Task: estimate the PBEsol result for a sheet of PtPdS4.
Answer: lattice parameter a 3.520 Å, b 6.091 Å and height difference Δz between the highest and lowest atoms 2.447 Å

Q: What does PBE give for NaLiNb2O6 (sodium lithium niobium oxide) (space group R3)?
A: The calculated max. energy gap near E_F is 3.239 eV and the calculated E_LUMO − E_HOMO is 3.239 eV.

Task: estimate the r2SCAN result for NiPdGe2 (nickel palladium germanide) (space group Pmn2_1).
Answer: calculated electronic band gap 0.00 eV

Task: estimate the HSE06 result for a SnGeSb2Te5(010) slab (space group Cm) (12.4 Å thick).
Answer: E_vac − E_CBM 4.01 eV

Q: What does PBEsol give for a neutral magnesium monovacancy (V_Mg) in bridgmanite (magnesium metasilicate) (space group Pnma) (cell size N_atoms = 40)?
A: The total spin moment per cell is 2 μ_B and the largest local spin magnetic moment μ_spin is 0.249 μ_B.

Q: What does r2SCAN+rVV10 give for a C14 Laves phase TaCo2(10-10) slab (12.4 Å thick)?
A: The DOS within ~0.2 eV of E_F is 1.291 states/eV per atom, the DOS spin polarization near E_F is -23.53 % and the largest local spin magnetic moment μ_spin is 1.807 μ_B.

Task: estimate the PBE+D3(BJ) result for the (11-20) facet of BaPbH6 (barium lead hydride) (space group R-3m) (7.2 Å thick).
Answer: IP 4.78 eV

Q: What does LDA give for a neutral Ga vacancy (site 1 of 3) in Ga3AlSb4 (space group R3m) (32-atom cell)?
A: The average nearest-neighbor outward relaxation at the defect site is -0.303 Å and the maximum displacement of a host atom from its unrelaxed position is 0.404 Å.